Simulation summary

| Formula | Symmetry | Case | Method | Computed part of the gap that surface states fill [eV] | Computed reach of filled surface states into the gap [eV] | Computed reach of empty surface states into the gap [eV] |
|---|---|---|---|---|---|---|
| Zn4Te3Se | P-43m | face: (1 1 0), atoms: as cut | a search for surface states (r2SCAN+rVV10) | 0.23 | 0.01 | 0.22 |
| Ba₆Al₂O₈(O₂) | I4/m, no. 87 | - | a search for surface states (r2SCAN) | 0.20 | 0.20 | 0.00 |
| LuAlO3 | Pnma | face: (1 2 1) | a search for surface states (r2SCAN) | 2.42 | 0.81 | 1.61 |
| zinc silicate-III | - | face: (1 0 0) | a search for surface states (r2SCAN) | 0.43 | 0.43 | 0.00 |